Simulation summary

1. uncovered (111) face of copper, surface Cu atom (bonded to 9 Cu, and to O of the adsorbate; 0.1 Å above the adsorbate-free surface's top heavy atom) beside reacted SOCl2 (split into OS (on Cu) and 2 × Cl (on Cu)), 1.14 nm⁻² coverage: r²SCAN on r²SCAN+rVV10 geometries (remark: other products may be lower) net Bader charge of the copper atom in the ground state 0.24 e, Bader charge on Cu in the core-hole state, including the charge of the hole 0.73 e